Simulation summary

According to r2SCAN+D4, a neutral interstitial helium atom in monoclinic CaHK3O8P2 (space group C2/m) (30-atom host supercell, chemical potentials taken from the elemental phases) (remark: doubtful) has a formation energy E_f of 0.34 eV.
At the optPBE-vdW level, a neutral As interstitial in Y8As4PSe3 (space group R-3m) (32-atom cell, from the pure elements) (remark: doubtful: it includes the strain energy of another functional's geometry) shows a formation energy E_f of 3.60 eV.
At the PBEsol level, a neutral antimony-site vacancy (site 3 of 3) in rhombohedral AlIn6Sb7 (space group R3) (42-atom host supercell, chemical potentials taken from the elemental phases) (remark: doubtful) shows a formation energy E_f of 2.53 eV.
At the HSE06 level, a neutral interstitial hydrogen atom in tetragonal AlMgZr2 (space group I4/mmm) (32-atom host supercell, chemical potentials taken from the elemental phases) (remark: doubtful: it includes the strain energy of another functional's geometry) shows a formation energy E_f of -0.57 eV.
At the r²SCAN level, a neutral silicon-site vacancy in tetragonal Rh2SiTi (space group I4/mmm) (32-atom host supercell, chemical potentials taken from the elemental phases) shows a formation energy E_f of 2.01 eV.
According to PBEsol, the neutral cadmium self-interstitial in orthorhombic Cd2OS (space group Pnma) (32-atom host supercell, chemical potentials taken from the elemental phases) has a formation energy E_f of 1.74 eV.
According to r²SCAN, a neutral iridium-site vacancy in orthorhombic AuIn4IrSr2 (space group Amm2) (32-atom host supercell, chemical potentials taken from the elemental phases) has a formation energy E_f of 1.03 eV.
According to BEEF-vdW, a neutral tellurium-site vacancy (site 1 of 4) in monoclinic Hg6Se3Te4Zn (space group Cm) (42-atom host supercell, chemical potentials taken from the elemental phases) (remark: doubtful: it includes the strain energy of another functional's geometry) has a formation energy E_f of 0.36 eV.
At the r²SCAN level, a neutral Sr-on-Pb antisite in Sr4PbO5 (space group I4) (40-atom cell, from the pure elements) shows a formation energy E_f of -3.46 eV.
According to HSE06, a neutral bismuth-site vacancy (site 1 of 2) in monoclinic Bi2Se3 (bismuth(III) selenide) (space group P2_1/m) (40-atom simulation cell, Se-rich chemical potentials) (remark: doubtful: it includes the strain energy of another functional's geometry) has a formation energy E_f of 1.43 eV.
According to rev-vdW-DF2, a neutral C vacancy (3-fold site) in PbC4O4 (space group I41/amd) (36-atom cell, from the pure elements) (remark: doubtful: it includes the strain energy of another functional's geometry) has a formation energy E_f of 1.83 eV.
At the SevenNet-0 (machine-learned potential) level, a neutral interstitial hydrogen atom in rhombohedral Hf4O (space group R-3) (30-atom simulation cell, O-rich chemical potentials) shows a formation energy E_f of -0.54 eV.